According to DFT-r2SCAN, intermetallic BaSrAg4Pd2 (C2/m) ((2+2) SL) has a mean distance from Ba to its 13 nearest neighbours of 3.433 Å and a mean distance from Sr to its 13 nearest neighbours of 3.348 Å.